First-principles data

According to transition-state theory on rev-vdW-DF2//r2SCAN+rVV10, the reaction AlEt3 → C6H14Al* + H* (by C-H scission; AlEt3 = triethylaluminium) at a full inhibitor layer of butanethiol (bound by BuSH → C4H9S* + ½ H2; 6.1 per nm²), less one molecule per cell, on clean (110) surface of tungsten (at a gas pressure of 10 Pa, in a 1.48 nm² simulation cell) (remark: not checked against measurements; assumes that the H is carried off; from a constrained structure, not a true saddle; its electronic state is in doubt; the inhibitors move aside, over an unknown barrier; the reference layer relaxed to a lower form; the top may be a constrained point on the way into the layer; with estimated vibrations) has a log10 of the site-normalized net reaction rate in s⁻¹ at 150 °C, with competing channels neglected of -13.0, a log10 of the site-normalized net reaction rate in s⁻¹ at 250 °C, with competing channels neglected of -11.1 and a log10 of the site-normalized net reaction rate in s⁻¹ at 350 °C, with competing channels neglected of -9.9.
According to transition-state theory on rev-vdW-DF2//r2SCAN+rVV10, the reaction [C8H17O3P]H* + MoCl5 → [C8H17O3P]MoCl4* + HCl at a full inhibitor layer of octylphosphonic acid (bound by OctPO3H2 → PC8H18O3* + ½ H2; 5.0 per nm²), less one molecule per cell, on bare TiN(100) slab (at a gas pressure of 10 Pa, in a 1.78 nm² simulation cell) (remark: not checked against measurements; an unconfirmed saddle; each molecule is taken to wait as the bound ion; the adsorbed precursor is ionized, so this holds only at about one per cell; the separated products may be too high; with estimated vibrations) has a log10 of the site-normalized net reaction rate in s⁻¹ at 250 °C, with competing channels neglected of -8.0, a log10 of the site-normalized net reaction rate in s⁻¹ at 400 °C, with competing channels neglected of -6.7 and a log10 of the site-normalized net reaction rate in s⁻¹ at 550 °C, with competing channels neglected of -5.9.
According to transition-state theory on ωB97M-V//r2SCAN+rVV10, the reaction C4H11O3Si* + H* → Si(nBu)(OH)3 at a full inhibitor layer of butyltrihydroxysilane (bound by Si(nBu)(OH)3 + OH* → SiC4H11O3* + H2O; 4.2 per nm²) on non-crystalline HfO2 with 6.7 surface OH groups per square nanometer (1.19 nm² periodic slab model) (remark: r2SCAN+rVV10 missed its lab check on layers' densities and losses; one patch of a glass that a learned potential made; the loss may only thin the layer; the reference surface relaxed to a lower form) has a log10 of the site-normalized net reaction rate in s⁻¹ at 150 °C, with competing channels neglected of -9.5, a log10 of the site-normalized net reaction rate in s⁻¹ at 250 °C, with competing channels neglected of -3.6, a log10 of the site-normalized net reaction rate in s⁻¹ at 350 °C, with competing channels neglected of 0.4 and a log10 of the site-normalized net reaction rate in s⁻¹ at 450 °C, with competing channels neglected of 3.3.
According to transition-state theory on rev-vdW-DF2//r2SCAN+rVV10, the reaction O-H* + HfCl4 → O-HfCl3* + HCl at a full inhibitor layer of (dimethylamino)trimethylsilane (bound by SiMe3(NMe2) → SiC3H9* + C2H6N*; 0.7 per nm²) on SiO2 (amorphous, dried, strained exposed Si, 1.4 free OH/nm²) (at a gas pressure of 10 Pa, in a 1.45 nm² simulation cell) (remark: not checked against measurements; one patch of a glass that a learned potential made; the slab has a lower form; with estimated vibrations) has a log10 of the site-normalized net reaction rate in s⁻¹ at 150 °C, with competing channels neglected of 2.7, a log10 of the site-normalized net reaction rate in s⁻¹ at 250 °C, with competing channels neglected of 2.0 and a log10 of the site-normalized net reaction rate in s⁻¹ at 350 °C, with competing channels neglected of 1.7.
According to transition-state theory on r2SCAN+rVV10, the reaction Si(OH)(OtBu)3 → Si(OtBu)3* + OH* (Si(OH)(OtBu)3 = tris(tert-butoxy)(hydroxy)silane) at a full inhibitor layer of (dimethylamino)trimethylsilane (bound by SiMe3(NMe2) → SiC5H14N* + ½ H2; 2.0 per nm²), less one molecule per cell, on clean (110) surface of molybdenum (at a gas pressure of 10 Pa, in a 1.54 nm² simulation cell) (remark: not checked against measurements; from a constrained structure, not a true saddle; the product can fall back, so it assumes a further step that takes 1 s; with estimated vibrations) has a log10 of the site-normalized net reaction rate in s⁻¹ at 150 °C, with competing channels neglected of -0.1, a log10 of the site-normalized net reaction rate in s⁻¹ at 250 °C, with competing channels neglected of -3.0 and a log10 of the site-normalized net reaction rate in s⁻¹ at 350 °C, with competing channels neglected of -5.2.
At the transition-state theory on optB88-vdW//r2SCAN+rVV10 level, the reaction MoO2Cl2 → MoOCl2* + O* at a full inhibitor layer of aniline (bound by aniline → C6H6N* + H*; 2.7 per nm²), less one molecule per cell, on bare NiSi(010) surface, indexed in Pnma with b as the shortest axis (at a gas pressure of 10 Pa, in a 1.13 nm² simulation cell) (remark: not checked against measurements; the product can fall back, so it assumes a further step that takes 1 s; the slab has a lower form; with estimated vibrations) shows a log10 of the site-normalized net reaction rate in s⁻¹ at 250 °C, with competing channels neglected of -4.4, a log10 of the site-normalized net reaction rate in s⁻¹ at 400 °C, with competing channels neglected of -3.5 and a log10 of the site-normalized net reaction rate in s⁻¹ at 550 °C, with competing channels neglected of -2.9.
According to transition-state theory on optB88-vdW//r2SCAN+rVV10, the reaction HfCp2Me2 → HfC11H13* + CH3* (HfCp2Me2 = bis(cyclopentadienyl)dimethylhafnium) at a full inhibitor layer of acetylacetone (enol) (bound by Hacac → C5H7O2* + ½ H2; 2.7 per nm²), less one molecule per cell, on clean (111) surface of copper (at a gas pressure of 10 Pa, in a 1.48 nm² simulation cell) (remark: not checked against measurements; a lower path may exist; from a constrained structure, not a true saddle; the inhibitors move aside, over an unknown barrier; the product can fall back, so it assumes a further step that takes 1 s; with estimated vibrations) has a log10 of the site-normalized net reaction rate in s⁻¹ at 150 °C, with competing channels neglected of -9.0, a log10 of the site-normalized net reaction rate in s⁻¹ at 250 °C, with competing channels neglected of -10.0 and a log10 of the site-normalized net reaction rate in s⁻¹ at 350 °C, with competing channels neglected of -10.7.
At the transition-state theory on optB88-vdW//r2SCAN+rVV10 level, the reaction Ru(EtCp)* + H2 → RuH* + EtCpH on amorphous Al2O3 with 7.2 OH per nm², carrying the product of O-H* + Ru(EtCp)(NC4H4) → O-Ru(EtCp)* + pyrrole (1.11 nm² cell, gas at 10 Pa) (remark: not checked against measurements; from a constrained structure, not a true saddle; one patch of a glass that a learned potential made; the precursor's own reaction is doubtful; the reference surface relaxed to a lower form; the slab has a lower form; with estimated vibrations) shows a log10 of the site-normalized net reaction rate in s⁻¹ at 150 °C, with competing channels neglected of -37.7, a log10 of the site-normalized net reaction rate in s⁻¹ at 250 °C, with competing channels neglected of -29.0, a log10 of the site-normalized net reaction rate in s⁻¹ at 350 °C, with competing channels neglected of -23.2 and a log10 of the site-normalized net reaction rate in s⁻¹ at 450 °C, with competing channels neglected of -19.0.